First-principles data

At the r2SCAN meta-GGA level, Ba2Zn4AlSi3 (barium zinc aluminum silicide) in #115 shows a quadrupole coupling size (Al) of 13.2 MHz and a highest NQR line (Al) of 3.96 MHz. According to r2SCAN+U, Ac3Cu2RuO9 (actinium copper ruthenium oxide) in #12 has a quadrupole coupling size (Ru) of 51.5 MHz and a highest NQR line (Ru) of 15.4 MHz. According to r2SCAN meta-GGA, TiPdPtGa in I-4m2 has a quadrupole coupling size (Pd) of 43.3 MHz, a highest NQR line (Pd) of 13.0 MHz, a field gradient Vzz (Ga) of 3.48 ×10²¹ V/m², a field gradient's asymmetry (Ga) of 0.00, a quadrupole coupling size (Ga) of 14.4 MHz and a highest NQR line (Ga) of 7.19 MHz. According to r2SCAN+U, FeGaRuO6 in P-31c has a quadrupole coupling size (O) of 2.50 MHz and a highest NQR line (O) of 0.678 MHz.